- α-cristobalite SiO2(101) terminated by 4.9 non-geminal single silanol groups per nm², reaction O-Zr(C5H5)(NMe2)2* + H → O-Zr(C5H5)(NMe2)* + HNMe2 (ligand's removal by a hydrogen atom; following O-H* + ZrCp(NMe2)3 → O-Zr(C5H5)(NMe2)2* + HNMe2; the grafted Zr is bonded to one O of the surface), 1.63 nm² cell: r²SCAN+rVV10 (remark: not checked against measurements; other bonds change too) reverse barrier (from the adsorbed products) 1.48 eV, overall barrier (largest rise from any state to a later one, desorption included) 1.20 eV